YRh3Si2 (space group P6/mmm); DFT-r2SCAN; volume 16 Å³ per atom
Cs2FeMoS4 (space group Fddd); r²SCAN+rVV10; volume 29 Å³ per atom
BaZnInSn2 (space group I-4m2); DFT-r2SCAN; volume 29 Å³ per atom
CeYO2Te (space group I4mm); DFT-r2SCAN; volume 20 Å³ per atom